Computed values

compound, symmetry, system, method, remark, highest phonon wavenumber at q = 0 (without LO–TO splitting) [cm^-1]
BaB2PbO6, R-3, -, PBEsol, without LO-TO splitting, 1199
Y3As2Bi, P-3m1, "+1.6% biaxial strain in the (0001) plane, other dimensions held", r2SCAN, without LO-TO splitting, 196